DFT-r2SCAN predicts that interstitial oxygen diffusion in Al1 N2 Ti1 [#141] (stable configuration: substitutional O plus the N it ejects, evaluated at the highest-energy saddle for three-dimensional diffusion, 1 N and 1 Al around O, host N shifted out of lattice positions) has a lower local-mode energy ħω_⊥ of oxygen transverse to the path (frozen host) of 88 meV and a vibrational quantum of O for the higher of two modes orthogonal to the reaction coordinate (rigid host) of 101 meV.